Calculated properties

Formula  Space group  Case  Functional  Remark  Specific surface energy [J/m^2]
CsCl-type CoGa  -  (2 2 1) face  r2SCAN  -  1.84
Cu2HfCl6  P-3  (0001) face  rev-vdW-DF2  -  0.12
CsTh2N3  P-3m1  (0001) face  r2SCAN+rVV10  -  0.52
MgAu3  I4/mmm  (1 1 4) face  r2SCAN  -  0.93
ScTi10As12  P3m1  (0001) face  r2SCAN  -  0.47
ThSi2-type BaGe2  -  (1 1 4) face  PBE  -  0.53
KAg2Si2  I4/mmm  (1 1 2) face  PBE  -  0.44
Rh3Te2  Cmcm  (1 3 0) face  r2SCAN  -  0.78
LaAl2Ge2  I4/mmm  (0 0 1) face, another cut  PBE  -  0.78
CsNb2S4  P-6m2  (0001) face  r2SCAN  -  0.26
Li2RhPb  F-43m  (110) surface  r2SCAN+rVV10  -  1.03
LaMgNi4  F-43m  (111) surface  r2SCAN+rVV10  -  1.78
CsRh2As2  I4/mmm  (0 0 1) face, another cut  r2SCAN+rVV10  -  0.68
CdBr  P-3m1  (01-13) face  r2SCAN+rVV10  -  0.23
Ba2Th3Ge4  P-3m1  (0001) surface  r2SCAN  -  0.18
La2Cu3As3  P6_322  (10-10) face  r2SCAN  -  0.73
alpha-PbO2  -  (1 1 1) face  r2SCAN+rVV10  -  1.17
CaSmSi2  Pmmn  (0 0 1) face  r2SCAN  -  0.57
CrBe3  Pm-3m  (211) surface, no spin  PBE  -  3.32
La3CuSnS7  P6_3  (0001) face  r2SCAN  may be polar  0.75
LiSrPd  P6_3/mmc  (11-20) face  r2SCAN  -  0.48
NiRhP  P4/nmm  (100) surface, no spin  r2SCAN+rVV10  -  2.22
Cs2KPd2  R-3  (10-11) face, another cut  r2SCAN  -  0.21
CuZnS2  I-42d  (102) surface  r2SCAN  -  0.53